DFT results

| formula | system | theory | remark | core-level Ir 4f7/2 binding energy (from the Fermi level, calibrated to one measured line) [eV] | core-level Ir 4f7/2 binding-energy shift (relative to the substrate's own line) [eV] | initial-state part of the Ir 4f7/2 shift (relative to the substrate's own line) [eV] | final-state (screening) part of the Ir 4f7/2 shift (relative to the substrate's own line) [eV] |
|---|---|---|---|---|---|---|---|
| bare Ir(111) | surface Ir atom (bonded to H and 9 Ir; 0.1 Å above the adsorbate-free surface's top heavy atom) beside the adsorbed product of the step N2H4 → NHNH2* + H* (N2H4 dissociates at a bond to H), coverage 0.98 per nm² | r2SCAN ΔSCF on r2SCAN+rVV10 geometries | the product may have lower forms | 60.55 | -0.26 | -0.44 | 0.18 |